Simulation summary

BaCoF$_{4}$ in Cmc2$_{1}$
functional: r²SCAN+U
ρ$_{calc}$: 5.04 g/cc
expt.: density 4.98 g/cm³ (single crystal)

HfTa2B6 in P6/mmm
functional: PBE
ρ$_{calc}$: 11.82 g/cc
E$_{hull}$ (compound itself excluded from the hull): -1 meV atom⁻¹
E$_{coh}$: 7.46 eV/atom
DOS(E$_{F}$): 0.23 per eV per atom

TlMnSe$_{2}$ in I-4m2
functional: r2SCAN
ρ$_{calc}$: 6.58 g/cc
E$_{coh}$: 3.16 eV/atom
DOS(E$_{F}$): 0.44 per eV per atom

AcGe$_{2}$ in P6/mmm
functional: PBE
ρ$_{calc}$: 7.73 g/cc
E$_{hull}$ (compound itself excluded from the hull): 36 meV atom⁻¹
E$_{coh}$: 4.32 eV/atom
DOS(E$_{F}$): 0.62 per eV per atom